Crystal	Symmetry	Method	Remark	Compression modulus [GPa]	experimental value
C5Ge4Pb	R3m, #160	PET-OMat-S (machine-learned potential)	-	139	-
WMo2Si6	C222	PET-MAD-S 1.6 (machine-learned potential)	-	187	-
FeMnNi2	Pmmm, #47	MEAM (force field)	not the ground state	173	-
Te	Pm-3m	WC	-	60	Te (P3121): bulk modulus = 23 GPa (298 K)
BaO6SnSrTi	Pmmm, #47	DFT-LDA	-	182	-
GaAlBiAs	I212121	PET-OMat-S (machine-learned potential)	-	46	-
Mo3Nb2	C2/m, #12	GGA-PBEsol	-	242	-
In2N3Sc	Immm, #71	PET-OMat-S (machine-learned potential)	-	168	-
Al2InGaN4	Pm	PET-MAD-S 1.6 (machine-learned potential)	-	185	-
CuFeY3	P63/m, #176	MACE-MPA-0 (machine-learned potential)	-	49	-
Hg8S3Te6Zn	P31m, #157	PET-OMat-S (machine-learned potential)	-	38	-
Hg2SSe	P3m1	GGA-PBEsol	-	55	-
cubic barium lead oxide	Pm-3m, #221	GGA-PBEsol	-	112	-
As5PV6	P-62m, #189	PET-OMat-S (machine-learned potential)	-	145	-
Ag2AlF5	P4/mmm, #123	GGA-PBE	doubtful: the cell is unstable against strain in DFT	46	-
GeSe6Sn2	C2/m, #12	PBE+D3(BJ)	-	34	-
Nb2Sn6V4Y	C222, #21	PET-OMAD-S (machine-learned potential)	-	123	-
Al6AsP2Sb3	Cm, #8	PET-MAD-S 1.6+D3(BJ) (machine-learned potential)	-	63	-
Ge4HfSi4TaTi2	C222, #21	GGA-PBE	-	132	-
Ni2GeSi	Pmc21	MACE-MPA-0 (machine-learned potential)	-	148	-
PtAg3Cu4	R3m	PET-OMat-S (machine-learned potential)	-	126	-
MoSi6W2	I4/mmm, #139	GGA-PBEsol	-	228	-
MgCdZn2S4	R3m	GGA-PBEsol	-	67	-
C4Si3Ti	P3m1, #156	PET-OMAD-S (machine-learned potential)	-	195	-
B2CoFe	Pmn21, #31	PET-OMat-S (machine-learned potential)	-	276	-
Cd6S5Se	P3m1, #156	GGA-PBEsol	-	60	-
FeNi2	I4/mmm, #139	EAM (force field)	-	153	-
AgAl3Cu2	C2, #5	EAM (force field)	-	118	-
A15 AuTa3	-	GGA-PBE	-	203	-
ordered In0.5Ga0.5Se	Pm, #6	PBE+D3(BJ)	-	29	-
Bi4P4S3Te3	P2/m, #10	SevenNet-l3i5 (machine-learned potential)	doubtful: it relaxed to a cell whose proportions differ from the given one's by over 8%	18	-
TiCuAl4	P4/nmm	PET-OMAD-S (machine-learned potential)	-	87	-